DFT results

At the r2SCAN+rVV10//rev-vdW-DF2 level, atomic chlorine adsorbed as a layer on Ni/Si-terminated NiSi(111) (surface cell area 1.16 nm²) (remark: not checked against measurements; the surface itself rearranges; may be far too high, as forms that rebuild the surface were set aside) shows a mean formation energy per adsorbate (12.1 per nm², against Cl2(g)) of -1.55 eV.
According to optB88-vdW//r2SCAN+rVV10, the reaction N-H* + MoCl5 → N-MoCl4* + HCl at a full inhibitor layer of butylamine (bound by BuNH2 → C4H11N*; 1.7 per nm²) on NH2/NH-terminated amorphous Si3N4 (4.3 NH2/nm², 4.3 NH/nm²) (1.16 nm² supercell) (remark: not checked against measurements; its edge-sharing tetrahedra may be unusually reactive; one patch of a glass that a learned potential made; the slab has a lower form) has a reaction energy (from the separated reactants to the adsorbed products) of -1.96 eV.
According to r2SCAN+rVV10, a top In atom (originally bonded to 3 O and 3 F) carrying 2 CH3 (the surface has 2 F fewer) on fluorinated (111) surface of cubic bixbyite In2O3, 3.4 F atoms/nm² (1.78 nm² surface cell) (remark: a state may be metastable) has a Bader charge of the In atom of 1.46 e, a total Bader charge of the ligands of -0.70 e, an outward displacement of the In atom of 2.82 Å, a length of the In atom's shortest bond to the surface of 2.18 Å and a number of the In atom's remaining bonds to the surface of 2.
According to transition-state theory with Eckart tunneling on PBE0-D3(BJ)//ωB97X-D3(BJ), the gas-phase protolysis Ir(MeCp)(cod) + HCOOH → Ir(HCOO)(cod) + MeCpH (MeCpH: 1-methylcyclopentadiene, cod: 1,5-cyclooctadiene) (remark: the same calculation in ωB97M-V missed its lab check on rates; part of the path wasn't followed, so the barrier may be higher) has a log10 of the rate constant in cm³ molecule⁻¹ s⁻¹ (100 °C, high-pressure limit) of -29.3, a log10 of the rate constant in cm³ molecule⁻¹ s⁻¹ (200 °C, high-pressure limit) of -26.3, a log10 of the rate constant in cm³ molecule⁻¹ s⁻¹ (300 °C, high-pressure limit) of -24.4 and a log10 of the rate constant in cm³ molecule⁻¹ s⁻¹ (400 °C, high-pressure limit) of -23.0.
At the DFT-PBEsol level, aluminum solute at the Σ3[1-10](112) symmetrical tilt grain boundary in body-centered cubic molybdenum (1 solute atom per 0.73 nm²) (remark: only its sign in r2SCAN was checked against measurements) shows a Rice-Wang change in the work of separation per solute atom (negative if embrittling) (solute at its most stable site on either fracture surface) of -0.83 eV.
According to HSE06 on r2SCAN geometries, an O atom (of a hydroxyl; neighbours Zn at 1.96 Å (which has 4 O), Zn at 2.01 Å (4 O), In at 2.36 Å (5 O); H at 0.980 Å; 0.98 Å from the defect) at interstitial H (charge +1; as a hydroxyl; nearest metals Zn at 2.3 Å, Zn at 2.4 Å, Zn at 2.5 Å, Zn at 2.6 Å and In at 2.7 Å) in amorphous indium gallium zinc oxide with an atomic ratio of In:Ga:Zn = 1:1:4 (remark: such values missed their lab check; a learned potential made the glass) has a quadrupole coupling C_Q of ¹⁷O of -5.19 MHz and a field-gradient asymmetry η of 0.14.
According to HSE06 on r2SCAN geometries, an O atom (bonded to 1 In and 2 Ga; 2.66 Å from the defect) at interstitial H (charge -1; as a hydroxyl; nearest metals Ga at 2.4 Å, In at 2.4 Å, Ga at 2.6 Å, Ga at 2.7 Å and Ga at 3.3 Å) in amorphous In-Ga-Zn oxide (In:Ga:Zn = 1:4:1) (remark: such values missed their lab check; a learned potential made the glass; metals trap two of the electrons, and in HSE06 such forms are almost never as stable as charge +1; includes a lasting rearrangement of the glass) has a quadrupole coupling C_Q of ¹⁷O of 6.26 MHz.
At the r2SCAN + transition-state theory with r2SCAN vibrations level, Al–vacancy pair on the Hf sublattice in HfAl3 in I4/mmm (D0₂₂ phase) (remark: this method missed its lab check on diffusion in compounds; its lowest form is 2 × Hf vacancy plus Al interstitial) shows a log10 of the defect's own diffusion coefficient in cm²/s at 300 °C (in the basal plane) of -28.7.
According to ωB97M-V//ωB97X-D3(BJ), the gas-phase dissociative electron attachment e⁻ + Si(O)Me2 → Si(O)Me⁻ + CH3 (remark: not checked against measurements) has a thermochemical threshold energy at 0 K of 1.75 eV.
At the ωB97M-V//ωB97X-D3(BJ) level, the splitting of a free HfCl3Br molecule into neutral HfCl3 and Br fragments (remark: not checked against measurements) shows a bond dissociation energy at 0 K of 4.45 eV.
According to rev-vdW-DF2, the reaction Rh(C2H5)F* → RhF* + C2H5* on Al/Rh-terminated RhAl(110) (remark: this method missed its lab check; further bonds break past the saddle) has an activation barrier from the adsorbed reactant of 0.83 eV.
According to RPBE, H2S adsorbed on W(110), with half a layer of O in threefold hollows (2×1) (coverage 0.88 per nm², intact) (remark: not checked against measurements; at best metastable, as a reacted form is lower in r2SCAN+rVV10) has an adsorption energy (negative if bound) of -0.13 eV.
At the DFT-PBEsol level, randomly placed Zr vacancies in Al3Zr in I4/mmm (D023 structure, 12.0 per 100 lattice sites, or 48% of the Zr sites) (remark: a cell changed shape, which a film might not allow) shows a typical distance from Zr to the nearest Zr of 3.90 Å, a typical distance from Zr to the nearest Al of 2.77 Å and a typical distance from Al to the nearest Al of 2.75 Å.
At the r2SCAN+rVV10 level, SiHMe3 adsorbed on hydroxylated monoclinic HfO2(-111), with 2.3 terminal OH and 2.3 bridging OH per nm² (coverage 0.76 per nm², intact) shows a shortest bond from adsorbate H to surface Hf of 2.17 Å, a largest change in Si-H bond length on adsorption of 0.025 Å and a largest change in Si-C bond length on adsorption of -0.012 Å.
At the DD-PBE0 + transition-state theory with r2SCAN prefactors level, O-site vacancy in 1:2 In:Ga amorphous oxide (cation atomic ratio) (number of atoms: 180, sample index: 6) (remark: a learned potential made the glass; not checked against measurements; corrected for the glass's own relaxation) shows a log10 of the defect's diffusivity in cm²/s (charge +2, at 100 °C) of -22.4, a log10 of the defect's diffusivity in cm²/s (charge +2, at 200 °C) of -17.8, a log10 of the defect's diffusivity in cm²/s (charge +2, at 300 °C) of -14.8 and a log10 of the defect's diffusivity in cm²/s (charge +2, at 400 °C) of -12.7.
At the B2GP-PLYP-D3(BJ)//ωB97X-D3(BJ) level, the PF3⁺ + Ru(CO)3 + 2e⁻ fragmentation channel of gas-phase Ru(CO)3(PF3) under electron impact (remark: not checked against measurements) shows a thermochemical threshold energy at 0 K of 13.07 eV.